First-principles data

r2SCAN+U gives CaVO₂ (space group No. 166) a noncollinear stabilization energy relative to the most stable collinear configuration of 6.8 meV per magnetic atom, an energy gain of noncollinear order at fixed geometry of 13.9 meV per magnetic atom, a noncoplanar stabilization energy relative to the most stable coplanar or collinear spin configuration of 0.0 meV per magnetic atom, an energy gain of the lowest magnetic state found (collinear or noncollinear) over the trial's own order of 6.8 meV per magnetic atom, an angle between the nearest non-collinear spins of 120 deg and a net magnetic moment per magnetic atom with unconstrained spin directions of 0.00 Bohr magnetons.
AMSET without the carriers' screening of phonons (r2SCAN's bands fitted to HSE06's, with spin-orbit coupling) gives Au₄SnO₄ (space group No. 86) a polar optical phonon (POP) fraction of intrinsic hole scattering at 600 K of 81 %, an AMSET peak σS² along the most favorable axis divided by σS² along the least favorable axis at equal p-type doping and 600 K of 1.9, an AMSET best-axis power factor S²σ at optimal hole doping at 600 K of 8.9 μW/(cm K²), an electrical conductivity σ computed with AMSET for 10¹⁹ cm⁻³ hole doping at 600 K of 5 S/cm and an AMSET-calculated mobility at 600 K for a hole concentration of 10¹⁹ cm⁻³ of 3 cm²/(V s).
AMSET without the carriers' screening of phonons (r2SCAN's bands fitted to HSE06's, with spin-orbit coupling) predicts that Ba2GeAs2 (space group P21/c) has a polar optical phonon (POP) fraction of intrinsic hole scattering at 900 K of 95 %, an AMSET peak σS² along the most favorable axis divided by σS² along the least favorable axis at equal p-type doping and 900 K of 10.0, an AMSET best-axis power factor S²σ at optimal hole doping at 900 K of 7.2 μW/(cm K²), an electrical conductivity σ computed with AMSET for 10¹⁹ cm⁻³ hole doping at 900 K of 6 S/cm and an AMSET-calculated mobility at 900 K for a hole concentration of 10¹⁹ cm⁻³ of 4 cm²/(V s).
r2SCAN+U gives Cu6TiO8 (space group I422) (remark: without scattering by spins) a lattice thermal conductivity along the a axis at room temperature from the Boltzmann transport equation with r2SCAN+U of 6.71 W/(m·K), a lattice contribution to the thermal conductivity along b at room temperature (Peierls–Boltzmann equation, r2SCAN with a Hubbard U correction) of 6.71 W/(m·K), a phonon thermal conductivity in the c direction at room temperature from the BTE with r2SCAN+U force constants of 6.72 W/(m·K), a lattice thermal conductivity along the most conductive direction at room temperature (BTE, r2SCAN+U) of 6.72 W/(m·K) and an average lattice thermal conductivity of the isotopically pure crystal at room temperature (BTE, r2SCAN+U) of 6.83 W/(m·K).
strained cells' stresses (r2SCAN+rVV10) gives Sb2TeS2 (space group C2/m) an AMSET input longitudinal modulus of 38 GPa.
r2SCAN with the coupling to phonons gives MoZn₇ (space group No. 225) a γ (r2SCAN, with SOC correction if any) of 6.55 mJ/(mol K²).
SCAN predicts that ZnTe (zinc telluride) has a total magnetic moment per atom of 0.00 Bohr magnetons per atom.
BSE on r2SCAN predicts that Ce₄ZrO₁₀ (space group No. 166) has a linear dichroism at the O 1s absorption edge of 1.11 Mb and a redshift of the first oxygen K-edge peak from the conduction band onset by the Bethe-Salpeter equation of 0.6 eV.
r2SCAN predicts that HfZrCO (space group No. 160) has a total magnetic moment per atom of 0.00 Bohr magnetons per atom.
r2SCAN predicts that a (110)-oriented pseudowollastonite-type strontium metagermanate surface (space group No. 15) has a surface formation energy of 0.77 J m⁻².
HSE06 predicts that rhombohedral ferric fluoride (space group No. 167) (remark: without scattering by spins) has a κ_lat (a axis, 300 K, HSE06 BTE) of 4.78 W/(m·K), a b-axis lattice thermal conductivity at room temperature (HSE06, phonon BTE) of 4.78 W/(m·K), a κL along c at room temperature (HSE06, phonon BTE) of 5.28 W/(m·K), a Tr(κL)/3 of the isotope-pure crystal at room temperature from the phonon Boltzmann equation with HSE06 of 4.95 W/(m·K) and a lattice contribution to the thermal conductivity at room temperature, maximum over all directions (Boltzmann transport, HSE06) of 5.28 W/(m·K).
PBEsol predicts that Ti3Zn2Ga (space group Cmmm) has a B0 of 126 GPa.
r2SCAN gives a (100)-oriented HgCd₂S₃ surface (space group No. 44) a surface formation energy of 0.39 J m⁻².
r2SCAN, with HSE06's ε∞ predicts that BaAg(SO4)2 (space group C2/m) has a maximum zone-center phonon frequency with LO-TO splitting of 1308 cm^-1.
r2SCAN gives the (112) surface of PdCu5Al2 (space group P-4m2) a surface formation energy of 1.49 J m⁻².
AMSET without the carriers' screening of phonons (r2SCAN's bands fitted to HSE06's, with spin-orbit coupling) gives SrB₂O₄ (strontium metaborate) (space group No. 60) a ratio of POP to total scattering rate for electrons in the pristine crystal at T = 900 K of 97 %, a best-to-worst-axis S²σ ratio at 900 K from AMSET, at the electron concentration that maximizes the best-axis S²σ of 2.5, a maximum n-type power factor along the best axis at 900 K (AMSET) of 2.4 μW/(cm K²), an electrical conductivity at an electron concentration of 10¹⁹ cm⁻³ and 900 K (AMSET) of 6 S/cm and a μn from AMSET at 900 K and 10¹⁹ electrons/cm³ of 4 cm²/(V s).
strained cells' levels (r2SCAN, without spin-orbit coupling) gives CuAl₅S₈ (space group No. 216) a hole deformation potential of 1.0 eV.
r2SCAN predicts that MgHf₃N₄ (space group No. 139) has an rms electron velocity at the Fermi level of 9.04 10⁵ m/s, a ħω_p,a of 6.74 eV, a b-axis plasma energy ħω_p of 6.74 eV and a ħω_p,c of 4.54 eV.
PBE0 predicts that Ag₂ZrTeO₆ (space group No. 148) has a total magnetic moment per atom of 0.00 Bohr magnetons per atom.
HSEsol gives Ag₂CuTaTe₄ (space group No. 111) an average volume per atom of 29.9 Å^3/atom.
perturbation theory (r2SCAN) gives Mg2HgS3 (space group Cmc21) (temperature: 600, bands: hse06, carriers: electrons, doping: 19) an electronic contribution to the dielectric constant as entered in AMSET of 4.8.
r2SCAN+rVV10 predicts that C15 NbBe₂ has a theoretical density of 5.31 g/cm³, a cohesive energy (E_coh) of 5.06 eV/atom and a Fermi-level density of states of 0.467 per eV per atom. In the lab, it shows a density of 5.279 g/cm³ (X-ray density).
Boltzmann equation in r2SCAN gives Lu₂WO₆ (space group No. 13) an off-diagonal share of the lattice thermal conductivity at room temperature from r2SCAN Boltzmann transport of 9.70 %, a lattice thermal conductivity anisotropy κ_max/κ_min at room temperature (r2SCAN) of 1.3, a lowest directional κL at room temperature (r2SCAN) of 4.37 W/(m·K), a mean fractional phonon linewidth ⟨Γ/ω⟩ at room temperature from r²SCAN of 2.0 % and an average lattice thermal conductivity at room temperature from the Boltzmann transport equation with r2SCAN of 5.08 W/(m·K).
r2SCAN gives a (103)-oriented alpha-moly disilicide surface (space group No. 139) a work function φ of 4.59 eV. Measurements on MoSi2 (I4/mmm) find a work function of 4.73 eV.
r2SCAN+rVV10 gives gamma-calcium orthosilicate a modulus of elasticity in shear of 53 GPa and a Young modulus of 136 GPa. As measured, Ca2SiO4 (phase not stated) has a Young's modulus of 140 GPa.
r2SCAN gives Pd₁₄GaSi (space group No. 123) an average volume per atom of 14.7 Å^3/atom.
r2SCAN+rVV10 gives a (112̄6)-oriented HoRh₃Si₇ surface (space group No. 167) a surface formation energy of 1.86 J m⁻².
an optimally tuned hybrid with spin-orbit coupling gives RaAl(BO3)F2 (space group P-62c) a computed bandgap of 9.70 eV.
r2SCAN+rVV10 gives Cu₂Ga₂Se₃S (space group No. 5) an a-axis lattice thermal conductivity at room temperature (r2SCAN, phonon BTE) of 8.27 W/(m·K), a b-axis lattice thermal conductivity at room temperature from the Boltzmann transport equation with r2SCAN of 7.79 W/(m·K), a κL along c at room temperature (r2SCAN-BTE) of 7.40 W/(m·K), a phonon MFP at 50% of cumulative κL at room temperature from the Boltzmann transport equation with r2SCAN of 213.8 nm, an isotopically pure average lattice thermal conductivity at room temperature (r2SCAN, BTE) of 7.90 W/(m·K) and a relative weight of four-phonon processes in the scattering of heat-conducting phonons at room temperature (r2SCAN Boltzmann transport) of 13.2 %.
HSE06 predicts that PbBrCl (lead bromide chloride) (space group No. 62) has a computed bandgap of 4.35 eV.
r2SCAN gives the (0001) surface of GdV6Sn6 (space group P6/mmm) a work function φ of 4.75 eV.
Boltzmann equation in the hybrid HSE06 gives delafossite CuFeO2 (space group R-3m) a relative coherence contribution to the lattice thermal conductivity at room temperature (BTE, HSE06) of 0.74 % and a phonon ⟨Γ/ω⟩ at room temperature (HSE06, BTE) of 1.88 %.